crystal & symmetry & method & cell volume per atom [Å³ per atom] \\
\hline
As2 Ba2 Cd2 Mn1 O2 & I4/mmm & r²SCAN & 21.0 \\